Simulation summary

tetragonal barium carbide was studied in HSE06 hybrid DFT, where its formation enthalpy equals 0.0 eV per atom. Measurements on it find a formation enthalpy of -18 kcal/mol (298 K).
rhombohedral Ho2BeO3(CO3) (R32) was studied in r2SCAN meta-GGA, where its formation enthalpy equals -3.0 eV per atom.
monoclinic rubidium potassium tungsten oxide (RbKWO4) (C2/m) was studied in GGA-PBEsol, where its formation enthalpy equals -2.2 eV per atom.
monoclinic Mg7H12F2 (Cm) was studied in HSE06 hybrid DFT, where its formation enthalpy equals -0.7 eV per atom.